We ran vdW-DF-cx on C_N in a sheet of Y2BNBr2 (substituted fraction x = 1/4) and found that its electronic density of states near the Fermi level (within about 0.4 eV) is 0.266 states/eV per atom.
When As_S (next to 3 Ta) in TaMoS4 in P-6m2 (6.25% As-doped) is calculated with PBE+D3(BJ), the electronic density of states near the Fermi level (within about 0.4 eV) is 0.369 states/eV per atom.
When a neutral B interstitial in HfZrTiN3 in P3m1 (24-atom cell) is calculated with vdW-DF-C09, the electronic density of states near the Fermi level (within about 0.4 eV) is 0.344 states/eV per atom.
When Sb_Te in WZrS2Te2 in P-6m2 (substituted fraction x = 1/8) is calculated with r2SCAN+rVV10 (remark: doubtful), the electronic density of states near the Fermi level (within about 0.4 eV) is 0.473 states/eV per atom.
We ran rev-vdW-DF2 on Fe_Ni in PtNiTe2 in R3m (doped with 25% iron and biaxially strained by +1% in the (0001) plane) and found that its electronic density of states near the Fermi level (within about 0.4 eV) is 0.628 states/eV per atom, its degree of spin polarisation around E_F is -15.02 %, its total magnetic moment per cell is 2.256 μ_B and its largest atomic spin magnetic moment is 2.334 μ_B.
We ran RPBE on ordered Ta0.5Nb0.5C in P3m1 and found that its electronic density of states near the Fermi level (within about 0.4 eV) is 0.740 states/eV per atom.
When ZrWMo2Se2Te6 in Pm is calculated with GGA-PBEsol, the electronic density of states near the Fermi level (within about 0.4 eV) is 0.430 states/eV per atom.
We ran GGA-PBE on an ultrathin sheet of tantalum(IV) sulfide (remark: doubtful) and found that its electronic density of states near the Fermi level (within about 0.4 eV) is 0.614 states/eV per atom.
When ordered Sn0.5Ge0.25Si0.25 in P3m1 is calculated with GGA-PBE, the electronic density of states near the Fermi level (within about 0.4 eV) is 0.129 states/eV per atom.
We ran GGA-PBEsol on a neutral Hf vacancy (site 2 of 2) in Hf2Ta3NbC6 in Pm (24-atom cell) and found that its electronic density of states near the Fermi level (within about 0.4 eV) is 0.262 states/eV per atom.
When Co2Al5 in P63/mmc is calculated with r²SCAN (remark: doubtful: the average over energy may be far from the value at the Fermi level itself, and can even change the other way), the electronic density of states near the Fermi level (within about 0.4 eV) is 0.256 states/eV per atom.
When Cu_Ni in Co3NiSi8 in I4/mmm (substituted fraction x = 1/4) is calculated with GGA-PBEsol, the electronic density of states near the Fermi level (within about 0.4 eV) is 0.250 states/eV per atom.